Simulation summary

r²SCAN gives a sheet of Ga$_{6}$TeS$_{2}$Se$_{3}$ (remark: doubtful: it includes the strain energy of another functional's geometry) an enthalpy of mixing from the two-dimensional end members Ga$_{2}$TeSe and Ga$_{2}$SSe of the same structure type of -9.919 meV/atom.